compound; case; method; remark; barrier height from the adsorbed reactant to the transition state [eV]; transition-state destabilisation relative to the clean surface, both energies referenced to the gas (positive = less stable) [eV]
reaction Ru(PhEt)(chd)* → Ru(cyclo[CH2CHCHCHCHCH])(PhEt)* + H* on Ru(0001) precovered with 10.1 H per nm²; 1.59 nm² cell, PhEt: ethylbenzene, chd: 1,3-cyclohexadiene; rev-vdW-DF2; "this method missed its lab check on clean surfaces' barriers; the search may have missed a lower arrangement of the layer"; 1.18; 0.36